First-principles data

r2SCAN, with a whole hole gives Ga2GeTe (I-42d) (element: Ge, hole: whole) a first inflection of the Ge K edge with a whole hole of 11120.7 eV, a first peak of the Ge K edge with a whole hole of 11124.9 eV, a cross-section at the first peak of the Ge K edge with a whole hole of 0.0266 Mb and a tallest peak of the Ge K edge with a whole hole of 11124.9 eV. r2SCAN, with a whole hole predicts that ReGe2 (C2/m) (element: Ge, hole: whole) has a first inflection of the Ge K edge with a whole hole of 11121.3 eV, a first peak of the Ge K edge with a whole hole of 11125.3 eV, a cross-section at the first peak of the Ge K edge with a whole hole of 0.033 Mb and a tallest peak of the Ge K edge with a whole hole of 11125.3 eV.